Simulation summary

In experiments on BeS (F-43m), the formation enthalpy is -1.212 eV/atom (298 K). With BEEF-vdW, we obtain for tetragonal beryllium sulfide (BeS) (P42/mnm, No. 136) a heat of formation of -1.06 eV per atom.

With DFT-PBEsol, we obtain for tetragonal cadmium tin selenide (Cd3SnSe4) (I-42m, No. 121) (+1% uniaxial strain parallel to [100]) an elastic strain energy of 0.156 meV per atom and a stress along the uniaxial loading direction (positive for tension) of 0.168 GPa.

Calculations on hexagonal Ti-Pt-Ag-Al compound Ti2PtAgAl2 (P-6m2, No. 187) with PET-OMAD-S (machine-learned potential) yield a mean atomic volume of 15.4 Å³ per atom.

With HSE06+D3(BJ), we obtain for GdHBr2 (P63/mmc) a mean atomic volume of 21.6 Å³ per atom.

Calculations on tetragonal Ta-Pt-Zn compound TaPt3Zn2 (P4/mmm, No. 123) (same cell size and shape as VPt3Zn2) with DFT-HSE06 (remark: without LO-TO splitting) yield an ω_max(Γ) of 232 cm⁻¹.

With DFT-r2SCAN, we obtain for orthorhombic hafnium palladium silicide (Hf2PdSi2) (Immm, No. 71) (P = 1.5 GPa) a mean atomic volume of 16.3 Å³ per atom.

Calculations on cubic Ti-Rh-Bi compound TiRhBi (F-43m, No. 216) with DFT-PBEsol yield an effective mass of electrons of 0.66 m_0.

With PET-OMat-S (machine-learned potential), we obtain for TiNi2Si2 (I4/mmm) a mean atomic volume of 12.9 Å³ per atom.